Simulation summary

Within hybrid DFT (HSE06), Cd at the Sn position in cassiterite (SnO2) (charge +1, spin 3/2, about C1 symmetry, nucleus: Sn with 6 O at 2.05 to 2.07 Å, 3.77 Å from the atom with the most spin, mean of 2 alike) (remark: the isotropic part lacks core polarization) is found to have a principal ¹¹⁹Sn hyperfine value (smallest in size) of 46.7 MHz, a principal ¹¹⁹Sn hyperfine value (middle in size) of 49.5 MHz and a principal ¹¹⁹Sn hyperfine value (largest in size) of 50.2 MHz.